Simulation summary

HISS+SOC predicts that Te substituting for Se (site 1 of 7) in a sheet of In2Ga6Se7S (1 in 14) has an IP of 6.5 eV.
hybrid DFT (HSE06) predicts that the (010) surface of Tl2HfSe3 (P21/m) (5.9 Å film) has an IP of 5.7 eV.
DFT (LDA) predicts that the (001) surface of Bi2O2Se (C2/c) (11.5 Å film) has an IP of 6.2 eV. In experiments on Bi2O2Se (I4/mmm), the ionisation energy is 5.1 eV (n-type, valence band level).
HSE12 gives the (010) facet of Si4C3Ge (Pmc21) (11.3 Å slab) an IP of 5.7 eV.
LAK gives a freestanding sheet of Pd2GeO6 an IP of 8.3 eV.
DFT (r2SCAN) gives the (100) surface of B2NP (P-4m2) (13.0 Å film) an IP of 5.0 eV.
hybrid DFT (HSE06) gives the (100) surface of Mg2AgGaSe4 (I-42m) (8.9 Å film) an IP of 6.5 eV.
rVV10 gives a sheet of RhTeCl (C2/m) (1 layer) an IP of 5.6 eV.
DFT (LDA) gives the (010) facet of ordered In0.4Ga0.6As0.2Sb0.8 (Imm2) (8.8 Å slab) an IP of 4.6 eV.
DFT (PBEsol) predicts that the (100) facet of Rb3AuSn4 (Pmmn) (10.6 Å slab) has an IP of 3.0 eV.
r2SCAN+D3(BJ) predicts that a freestanding sheet of InGaS2Se (Cmc21) (1-layer slab) has an IP of 6.9 eV.
PBEsol+D3 gives the (11-20) facet of AgGaTe2 (R3m) (11.1 Å slab) an IP of 4.8 eV.